Calculated properties

The reaction Hf(MeCp)2Me(OMe) → C14H19HfO* + H* (by C-H scission; Hf(MeCp)2Me(OMe) = methoxo(methyl)bis(methylcyclopentadienyl)hafnium) at a full inhibitor layer of acetic acid (bound by AcOH → C2H3O2* + ½ H2; 7.6 per nm²), less one molecule per cell, on bare ruthenium(0001) (lateral cell area: 1.57 nm²) was studied in r²SCAN+rVV10 (remark: not checked against measurements), where its energy of the transition state with respect to the separated reactants equals 1.32 eV, its ETS − EIS, with the adsorbed state as initial state (IS) equals 1.94 eV and its increase in TS energy caused by the inhibitor, relative to the uninhibited surface, each at its best site equals 3.64 eV.
The reaction Si-CH3 + H2S → Si-SH + CH4 of one molecule with one Si-CH3 bond in Si27C18O45H54 model of organosilicate glass (SiCOH) with a methyl-to-silicon ratio of 2:3 (one site picked for a low-lying product, d(Si–C) = 1.84 Å, attacked Si bound to 3 O + 1 C, leaving C to 3 H + 1 Si, ∠Si–C–X = 110°, 111°, 111°) was studied in r²SCAN+rVV10 (remark: barely checked against measurements; the glass is a bond-switching model; probably about 0.2 eV too low, to judge by coupled cluster on molecules), where its E(TS) − E(free molecule) − E(empty glass) equals 2.48 eV and its activation energy Ea from the lowest-energy pre-reaction state at the bond equals 2.85 eV.
The reaction P-O + H2 → P-H + H-O of one molecule with one P-O bond in Si32P4O74 supercell representing PSG with Si/P = 8 (one scissile bond (1.58 Å, chosen for a low TS), attacked P center bound to 4 O, leaving-group O to 1 P and 1 Si at 143° to the scissile bond) was studied in r²SCAN+rVV10 (remark: barely checked against measurements; the glass is a bond-switching model; probably about 0.2 eV too low, to judge by coupled cluster on molecules; the highest of 2 saddles; the H passes by way of another atom; a higher saddle may lie on the way), where its E(TS) − E(free molecule) − E(empty glass) equals 2.05 eV and its activation energy Ea from the lowest-energy pre-reaction state at the bond equals 2.07 eV.
Within rev-vdW-DF2//r²SCAN+rVV10, the reaction Ru(EtCp)2 → Ru(EtCp)* + EtCp* (Ru(EtCp)2 = bis(ethylcyclopentadienyl)ruthenium) at a full inhibitor layer of butylphosphonic acid (bound by BuPO3H2 → PC4H10O3* + ½ H2; 5.4 per nm²), less one molecule per cell, on bare Cu(111) (1.48 nm² cell) (remark: not checked against measurements; a surface atom is drawn up, over an unknown barrier; from a constrained structure, not a true saddle; the inhibitors move aside, over an unknown barrier; the reference layer relaxed to a lower form) is found to have an energy of the transition state with respect to the separated reactants of 3.55 eV, an ETS − EIS, with the adsorbed state as initial state (IS) of 3.99 eV and an increase in TS energy caused by the inhibitor, relative to the uninhibited surface, each at its best site of 3.45 eV.
Within r²SCAN on r²SCAN+rVV10 geometries, the reaction Si-H + H2 → Si-H + H2 of one molecule with one Si-H bond in amorphous Si36N22C28H54 (SiCN:H, [H] = 39 at.%) (single site chosen for low product energy, bond length: 1.46 Å, attacked Si coordination: 1 H + 3 N, leaving H coordination: 1 Si) (remark: barely checked against measurements; the glass is a bond-switching model; other bonds change too; probably about 0.2 eV too low, to judge by coupled cluster on molecules) is found to have an E(TS) − E(free molecule) − E(empty glass) of 3.07 eV and an activation energy Ea from the lowest-energy pre-reaction state at the bond of 3.00 eV.
The reaction Hf(NMe2)4 → HfC8H24N4(H)* (in which the surface's O-H bond parts, with what it took from the surface in brackets; Hf(NMe2)4 = tetrakis(dimethylamido)hafnium) at a full inhibitor layer of CF3COOH (bound by CF3COOH + OH* → C2O2F3* + H2O; 4.2 per nm²), less one molecule per cell, on a-HfO2 with an OH site density of 6.7 sites/nm² (lateral cell area: 1.19 nm²) was studied in HSE06-D3(BJ)//r²SCAN+rVV10 (remark: not checked against measurements; from a constrained structure, not a true saddle; one patch of a glass that a learned potential made), where its energy of the transition state with respect to the separated reactants equals -0.56 eV, its ETS − EIS, with the adsorbed state as initial state (IS) equals 0.31 eV and its increase in TS energy caused by the inhibitor, relative to the uninhibited surface, each at its best site equals 1.91 eV.
Within r²SCAN on r²SCAN+rVV10 geometries, the reaction B-O + HF → B-F + H-O of one molecule with one B-O bond in borosilicate glass with four B to 15 Si (modelled as Si30B8O72) (mean over 3 typical bonds) (remark: barely checked against measurements; the glass is a bond-switching model; probably about 0.2 eV too low, to judge by coupled cluster on molecules; at some sites the attacked bond doesn't fully break) is found to have an E(TS) − E(free molecule) − E(empty glass) of 0.77 eV and an activation energy Ea from the lowest-energy pre-reaction state at the bond of 1.09 eV.
The reaction [C5H13O2Si]* + Ru(EtCp)2 → EtCp* + [C5H13O2Si]Ru(EtCp)* (Ru(EtCp)2 = bis(ethylcyclopentadienyl)ruthenium) at a full inhibitor layer of trimethoxy(propyl)silane (bound by Si(nPr)(OMe)3 → SiC5H13O2* + CH2O* + ½ H2; 2.0 per nm²) on bare Mo(110) (1.54 nm² cell) was studied in rev-vdW-DF2//r²SCAN+rVV10 (remark: not checked against measurements; from a constrained structure, not a true saddle), where its energy of the transition state with respect to the separated reactants equals 3.47 eV and its ETS − EIS, with the adsorbed state as initial state (IS) equals 4.16 eV.
The reaction N-H* + Hf(NO3)4 → N-Hf(NO3)3* + HNO3 on AlN(0001) with three NH2 and one NH3 per four surface Al atoms (lateral cell area: 1.00 nm²) was studied in ωB97M-V//r²SCAN+rVV10 (remark: r2SCAN+rVV10 missed its lab check on barriers; a higher saddle may lie on the way; the polar slab has an unscreened field), where its energy of the transition state with respect to the separated reactants equals 1.10 eV.
The reaction O-H* + Ru(EtCp)2 → O-Ru(EtCp)* + EtCpH (Ru(EtCp)2 = bis(ethylcyclopentadienyl)ruthenium) at a full inhibitor layer of (dimethylamino)trimethylsilane (bound by SiMe3(NMe2) + H* → SiC3H9* + C2H7N; 3.4 per nm²), less one molecule per cell, on a-InGaZnO4 with an OH site density of 6.9 sites/nm² (lateral cell area: 1.16 nm²) was studied in optB88-vdW//r²SCAN+rVV10 (remark: not checked against measurements; one patch of a glass that a learned potential made; the slab has a lower form), where its energy of the transition state with respect to the separated reactants equals 3.04 eV, its ETS − EIS, with the adsorbed state as initial state (IS) equals 4.05 eV, its increase in TS energy caused by the inhibitor, relative to the uninhibited surface, each at its best site equals 2.72 eV, its reaction energy to the adsorbed products, relative to the separated reactants equals 1.70 eV and its reaction energy including product desorption, relative to the separated reactants equals 2.07 eV.
The reaction Hf(MeCp)2Me(OMe) → Hf(MeCp)2(OMe)* + Me* (Hf(MeCp)2Me(OMe) = methoxo(methyl)bis(methylcyclopentadienyl)hafnium) at a full inhibitor layer of acetic acid (bound by AcOH → C2H3O2* + ½ H2; 7.4 per nm²) on bare tungsten(110) (lateral cell area: 1.48 nm²) was studied in rev-vdW-DF2//r²SCAN+rVV10 (remark: not checked against measurements; from a constrained structure, not a true saddle), where its energy of the transition state with respect to the separated reactants equals 6.77 eV and its increase in TS energy caused by the inhibitor, relative to the uninhibited surface, each at its best site equals 9.32 eV.
Within HSE06-D3(BJ)//r²SCAN+rVV10, the reaction O-[C4H12NSi]* + Hf(NEtMe)4 → O-Hf(NEtMe)3* + [C4H12NSi]NEtMe (Hf(NEtMe)4 = tetrakis(ethylmethylamido)hafnium) at a full inhibitor layer of bis(dimethylamino)dimethylsilane (bound by SiMe2(NMe2)2 + H* → SiC4H12N* + C2H7N; 2.1 per nm²) on amorphous SiO2 with 4.1 OH per nm² (1.45 nm² cell) (remark: not checked against measurements; an unconfirmed saddle; one patch of a glass that a learned potential made; the slab has a lower form) is found to have an energy of the transition state with respect to the separated reactants of 1.65 eV and an ETS − EIS, with the adsorbed state as initial state (IS) of 2.51 eV.
Within r²SCAN+rVV10, the reaction MoOF4 → MoOF3* + F* on Cu native-oxide surrogate, Cu2O(100) with 5.6 bridging OH per square nanometer (lateral cell area: 1.43 nm²) (remark: this method missed its lab check on barriers; a lower path may exist) is found to have an energy of the transition state with respect to the separated reactants of -0.82 eV.
The reaction Mo(cht)(CO)3 → Mo(cht)(CO)2* + CO (Mo(cht)(CO)3 = tricarbonyl(cycloheptatriene)molybdenum) at a full inhibitor layer of aniline (bound by aniline + OH* → C6H6N* + H2O; 4.5 per nm²) on a-Al2O3 with an OH site density of 7.2 sites/nm² (lateral cell area: 1.11 nm²) was studied in optB88-vdW//r²SCAN+rVV10 (remark: not checked against measurements; a structure isn't fully relaxed; from a constrained structure, not a true saddle; one patch of a glass that a learned potential made; other bonds change too; the slab has a lower form), where its energy of the transition state with respect to the separated reactants equals 8.15 eV, its ETS − EIS, with the adsorbed state as initial state (IS) equals 8.89 eV and its increase in TS energy caused by the inhibitor, relative to the uninhibited surface, each at its best site equals 8.00 eV.
The reaction O-[C3H9Si]* + MoCl5 → O-MoCl4* + [C3H9Si]Cl at a full inhibitor layer of (dimethylamino)trimethylsilane (bound by SiMe3(NMe2) + H* → SiC3H9* + C2H7N; 2.5 per nm²), less one molecule per cell, on amorphous Si2N2O substrate exposing 1.7 NH2, 3.4 OH and 3.4 NH sites per square nanometer (lateral cell area: 1.18 nm²) was studied in optB88-vdW//r²SCAN+rVV10 (remark: not checked against measurements; its edge-sharing tetrahedra may be unusually reactive; one patch of a glass that a learned potential made; the slab has a lower form), where its energy of the transition state with respect to the separated reactants equals 1.35 eV, its ETS − EIS, with the adsorbed state as initial state (IS) equals 2.25 eV and its reaction energy including product desorption, relative to the separated reactants equals 0.10 eV.
Within ωB97M-V//r²SCAN+rVV10, the reaction [C4H10N]H* + Hf(NMe2)4 → [C4H10N]Hf(NMe2)3* + HNMe2 (Hf(NMe2)4 = tetrakis(dimethylamido)hafnium) at a full inhibitor layer of butylamine (bound by BuNH2 → C4H11N*; 1.7 per nm²) on NH2/NH-terminated amorphous Si3N4 (4.3 NH2/nm², 4.3 NH/nm²) (lateral cell area: 1.16 nm²) (remark: not checked against measurements; an unconfirmed saddle; its edge-sharing tetrahedra may be unusually reactive; one patch of a glass that a learned potential made; other bonds change too; the slab has a lower form) is found to have an energy of the transition state with respect to the separated reactants of -0.44 eV and an ETS − EIS, with the adsorbed state as initial state (IS) of 1.01 eV.
The reaction [C4H12NSi]H* + MoCl5 → [C4H12NSi]MoCl4* + HCl at a full inhibitor layer of bis(dimethylamino)dimethylsilane (bound by SiMe2(NMe2)2 + 2 H* → SiC4H13N* + C2H7N; 2.0 per nm²), less one molecule per cell, on amorphous WO3 surface bearing 4.1 OH groups per square nanometer, a model of the native oxide on W metal (lateral cell area: 1.46 nm²) was studied in optB88-vdW//r²SCAN+rVV10 (remark: not checked against measurements; from a constrained structure, not a true saddle; one patch of a glass that a learned potential made), where its energy of the transition state with respect to the separated reactants equals 1.67 eV and its ETS − EIS, with the adsorbed state as initial state (IS) equals 3.56 eV.
The reaction B-C + HF → B-F + H-C of one molecule with one B-C bond in amorphous SiBCN with 8% H (modelled as Si28B24N54C8H10) (lowest found in a search over such bonds) was studied in rev-vdW-DF2 on r²SCAN+rVV10 geometries (remark: barely checked against measurements; the glass is a bond-switching model; this glass's gap and easiest reactions may be those of defects; probably about 0.2 eV too low, to judge by coupled cluster on molecules; the molecule may have easier ways to react), where its E(TS) − E(free molecule) − E(empty glass) equals 0.12 eV.
The reaction [C2H3O2]* + Mo(PhEt)2 → [C2H3O2]Mo(PhEt)* + PhEt (Mo(PhEt)2 = bis(ethylbenzene)molybdenum) at a full inhibitor layer of acetic acid (bound by AcOH → C2H3O2* + ½ H2; 5.6 per nm²) on bare TiN(100) (1.78 nm² cell) was studied in rev-vdW-DF2//r²SCAN+rVV10 (remark: not checked against measurements; a spectator ligand has slipped on or left its metal; an unconfirmed saddle), where its energy of the transition state with respect to the separated reactants equals 3.32 eV and its ETS − EIS, with the adsorbed state as initial state (IS) equals 3.72 eV.
Within rev-vdW-DF2 on r²SCAN+rVV10 geometries, the reaction Si-F + H2O → Si-OH + HF of one molecule with one Si-F bond in FSG (SiOF) with 7 at.% F (modeled as Si36F8O68) (local environment of one 1.59 Å bond selected for an energetically low transition state: target Si linked to 1 F and 3 O, outgoing F to 1 Si) (remark: barely checked against measurements; the glass is a bond-switching model; probably about 0.2 eV too low, to judge by coupled cluster on molecules) is found to have an E(TS) − E(free molecule) − E(empty glass) of 0.65 eV and an activation energy Ea from the lowest-energy pre-reaction state at the bond of 0.96 eV.
The reaction PH3(g) → PH2* + H* (dissociative adsorption) at the two atoms of one dimer (bare Si and bare Si) on clean Si(001)-(2×1) with one As atom in the nearest equivalent top-layer site not bonded to the reaction site (2.36 nm² slab cell) was studied in RPBE//r²SCAN+rVV10 (remark: r2SCAN+rVV10 missed its lab check on barriers), where its ETS − E(separated reactants) equals -0.03 eV and its reverse activation barrier Ea(rev) equals 1.79 eV.
Within PBE0-D3(BJ) on r²SCAN+rVV10 geometries, the reaction Si-O + H2 → Si-H + H-O of one molecule with one Si-O bond in amorphous SiO2 with one OH group to six Si (modelled as Si36O75H6) (at one 1.61 Å bond picked as typical, with the attacked Si bonded to 4 O, and the leaving O to 2 Si at an angle of 157° to the bond) (remark: barely checked against measurements; the glass is a bond-switching model; probably about 0.2 eV too low, to judge by coupled cluster on molecules) is found to have an E(TS) − E(free molecule) − E(empty glass) of 2.58 eV and an activation energy Ea from the lowest-energy pre-reaction state at the bond of 2.24 eV.
Within rev-vdW-DF2//r²SCAN+rVV10, the reaction [C6H5N]H* + Ru(EtCp)2 → [C6H5N]Ru(EtCp)* + EtCpH (Ru(EtCp)2 = bis(ethylcyclopentadienyl)ruthenium) at a full inhibitor layer of aniline (bound by aniline + OH* → C6H6N* + H2O; 2.7 per nm²) on a-TiO2 with an OH site density of 4.1 sites/nm² (lateral cell area: 1.46 nm²) (remark: not checked against measurements; an unconfirmed saddle; one patch of a glass that a learned potential made) is found to have an energy of the transition state with respect to the separated reactants of 1.45 eV and an ETS − EIS, with the adsorbed state as initial state (IS) of 2.47 eV.
Within HSE06-D3(BJ)//r²SCAN+rVV10, the reaction O-[C3H9Si]* + Hf(NMe2)4 → O-Hf(NMe2)3* + [C3H9Si]NMe2 (Hf(NMe2)4 = tetrakis(dimethylamido)hafnium) at a full inhibitor layer of (dimethylamino)trimethylsilane (bound by SiMe3(NMe2) + H* → SiC3H9* + C2H7N; 3.9 per nm²), less one molecule per cell, on a-Ta2O5 with an OH site density of 4.7 sites/nm² (lateral cell area: 1.27 nm²) (remark: not checked against measurements; from a constrained structure, not a true saddle; one patch of a glass that a learned potential made; the slab has a lower form) is found to have an energy of the transition state with respect to the separated reactants of 1.39 eV and an ETS − EIS, with the adsorbed state as initial state (IS) of 2.09 eV.
The etch step (*Ge)2(*SiCl)SiCl + Cl(g) → (*Ge)2SiCl2 + *SiCl• (Cl• breaking the Si-Si dimer bond; Ge in place of two of the site's Si neighbours) on Si(100)-(2×1), with one Cl on each dimer atom (1.18 nm² cell) was studied in r²SCAN+rVV10 (remark: this method missed its lab check on barriers; its electronic state is in doubt; other bonds change too; semilocal DFT tends to lower or remove radicals' barriers; the etchant has already bound at the start; the path was followed in a higher electronic state; the saddle may be that of another motion; without the halogen atom's spin-orbit coupling), where its ETS − E_separated reactants equals -1.09 eV.
The reaction Si-CH3 + HF → Si-F + CH4 of one molecule with one Si-CH3 bond in organosilicate glass (SiCOH) with one methyl group to each Si (modelled as Si22C22O33H66) (at one 1.84 Å bond picked as typical, with the attacked Si bonded to 3 O and 1 C, and the leaving C to 3 H and 1 Si at angles of 109°, 111° and 113° to the bond) was studied in rev-vdW-DF2 on r²SCAN+rVV10 geometries (remark: barely checked against measurements; the glass is a bond-switching model; probably about 0.2 eV too low, to judge by coupled cluster on molecules), where its E(TS) − E(free molecule) − E(empty glass) equals 1.45 eV and its activation energy Ea from the lowest-energy pre-reaction state at the bond equals 1.85 eV.
Within HSE06-D3(BJ)//r²SCAN+rVV10, the reaction O-H* + Ru(tmm)(CO)3 → O-Ru(CO)3(tmm·H)* (Ru(tmm)(CO)3 = tricarbonyl(trimethylenemethane)ruthenium) at a full inhibitor layer of butanal (bound by butanal + H* → C4H9O*; 3.0 per nm²) on hydroxylated monoclinic ZrO2 (-111) surface with a bridging OH density of 4.5 nm⁻² (lateral cell area: 1.33 nm²) (remark: not checked against measurements; from a constrained structure, not a true saddle; the true top may be higher) is found to have an energy of the transition state with respect to the separated reactants of 1.06 eV, an ETS − EIS, with the adsorbed state as initial state (IS) of 1.68 eV and an increase in TS energy caused by the inhibitor, relative to the uninhibited surface, each at its best site of 0.87 eV.
Within RPBE//r²SCAN+rVV10, the reaction PH3(g) → PH2* + H* (dissociative adsorption) at the two atoms of one dimer (bare Si and bare Si) on clean Si(001)-(2×1) with one Sb atom in the nearest equivalent top-layer site not bonded to the reaction site (2.36 nm² slab cell) (remark: r2SCAN+rVV10 missed its lab check on barriers) is found to have an ETS − E(separated reactants) of -0.02 eV and a reverse activation barrier Ea(rev) of 1.78 eV.